| Crystal | Space group | Theory | Remark | Energy of mixing from InPS2Se2 and InAsS2Se2 in the C2 structure [meV/atom] |
|---|---|---|---|---|
| In4As3PS8Se8 | C2 | hybrid DFT (HSE06) | doubtful: it includes the strain energy of another functional's geometry | 0.380 |